{"compound": "gas-phase formation of TaHI₄ and AlH₂I from TaI₅ and AlH₃ via ligand exchange", "method": "r2SCAN-D4//ωB97X-D3(BJ)", "remark": "not checked against measurements", "ΔH_rxn at 298 K [kJ mol⁻¹]": -58.2}